DFT results

## TiF4 on the bare rhodium (111) surface, molecular adsorption, coverage 1.01 nm⁻²
r2SCAN+rVV10 results
shortest adsorbate–surface Ti–Rh distance: 2.40 Å
shortest adsorbate–surface F–Rh distance: 2.18 Å
maximum adsorption-induced Ti–F bond length change: 0.171 Å